| Compound | Symmetry | System | Functional | Remark | Result |
|---|---|---|---|---|---|
| AgCd2AlS4 | Ama2 | - | DFT-LDA | doubtful: it includes the strain energy of another functional's geometry | E<sub>f</sub> -0.72 eV/atom |
| SnGe<sub>2</sub>Te<sub>3</sub> | P3m1, No. 156 | - | r2SCAN+rVV10 | - | cell length a 4.258 Å; c-axis length 11.07 Å |
| (001)-oriented Ta<sub>2</sub>TiGe<sub>3</sub>Si<sub>3</sub> surface | C2, No. 5 | 20.0 Å film | DFT-LDA | doubtful: it includes the strain energy of another functional's geometry | surface energy per unit area 2.49 J m⁻² |
| La3Ru2Sn7 | P2/m | As substituting for Sn (site 2 of 4), 1 in 14 | HSE12s | - | DOS near E<sub>F</sub> (about ±0.4 eV) 0.504 states/eV per atom |
| Ti2Sn3S8Se2 | P3m1 | neutral S vacancy (site 2 of 8), 45-atom cell | rVV10 | doubtful: the smearing may have much effect on the result | calculated energy gap between occupied and unoccupied states 0.046 eV |
| ErSeO3Cl | Pnma | (010) surface, 10.4 Å film | HSEsol | - | ionization potential (IP) 8.22 eV |
| MoNbS<sub>2</sub>Se<sub>2</sub> | P-1, No. 2 | neutral V<sub>Nb</sub>, 24-atom cell, from the pure elements | DFT (PBEsol) | doubtful: it includes the strain energy of another functional's geometry | formation enthalpy 5.41 eV |
| alpha-FeSi<sub>2</sub> | - | Os<sub>Fe</sub>, 1 in 8 | r2SCAN meta-GGA | - | substitution energy 0.26 eV |
| MgScRhPt | F-43m | - | r2SCAN meta-GGA | - | mean atomic volume 16.0 Å3/atom |
| Al<sub>4</sub>Ga<sub>3</sub>InAs<sub>8</sub> | Cm, No. 8 | Ge<sub>As</sub> (site 5 of 8), 1 in 24 | HSE06 hybrid DFT | - | calculated energy gap between occupied and unoccupied states 0.000 eV |
| CaMgAl | P-62m | (10-10) surface, 6.8 Å film | WC | doubtful | DOS near E<sub>F</sub> (about ±0.2 eV) 0.816 states/eV per atom |
| Al<sub>4</sub>InP<sub>4</sub>As | R3m, No. 160 | - | PBEsol+D3(BJ) | - | calculated smallest direct gap 2.002 eV |
| SmOF | Pnma | (010) surface, 7.4 Å film | DFT (PBEsol) | - | work function φ 4.18 eV |
| (110)-oriented Ru<sub>2</sub>GeSi surface | Fm-3m, No. 225 | 6.3 Å film | TM | doubtful: it includes the strain energy of another functional's geometry | surface energy per unit area 1.97 J m⁻² |
| Sn3ZnO4 | Amm2 | sheet, 2 layers | DFT-LDA | - | direction-averaged hole mass m<sub>h</sub> (harmonic mean) 1.133 m0 |
| (100)-oriented PtRh<sub>2</sub>Fe surface | I-4m2, No. 119 | 5.7 Å film | DFT (PBEsol) | - | surface energy per unit area 2.62 J m⁻² |
| beta-MgMoO4 | C2/m | Ge substituting for O (site 2 of 5), 1 in 32 | r2SCAN+rVV10 | doubtful: differences from other cells or methods may come from unequal k-meshes, smearings or other settings | maximum local spin moment 0.432 μB |
| (101)-oriented NbNiGe<sub>2</sub> surface | P4/nmm, No. 129 | 10.1 Å film | DFT (PBEsol) | - | surface energy per unit area 1.95 J m⁻² |
| (101)-oriented MoLu<sub>2</sub>O<sub>6</sub> surface | I-42m, No. 121 | 15.4 Å film | HSE06 hybrid DFT | - | calculated smallest direct gap 4.685 eV |
| Sr2GeAsSb | P-1 | (100) surface, 13.5 Å film | r2SCAN meta-GGA | - | calculated smallest direct gap 0.950 eV |
| Al<sub>9</sub>Ga<sub>6</sub>As<sub>2</sub>P<sub>10</sub>Sb<sub>3</sub> | P1, No. 1 | far pair | PET-OMat-S+D3(BJ) (machine-learned potential) | - | pair interaction energy (negative = attractive) 0.032 eV |
| Zr<sub>3</sub>HfN<sub>4</sub> | P4/mmm, No. 123 | F<sub>N</sub> (next to 6 Zr), 1 in 16 | GAM | - | DOS near E<sub>F</sub> (about ±0.4 eV) 0.368 states/eV per atom |
| (110)-oriented NbN surface | I4<sub>1</sub>md, No. 109 | 7.1 Å film | LAK | - | CBM depth below vacuum 2.60 eV |
| Li<sub>8</sub>TeSe<sub>3</sub>O<sub>16</sub> | P2, No. 3 | neutral V<sub>Li</sub> (site 3 of 5), 28-atom cell | PBEsol+SOC | - | net spin magnetic moment per cell 1 μB; maximum on-site orbital magnetic moment (absolute value) 0.001 μB |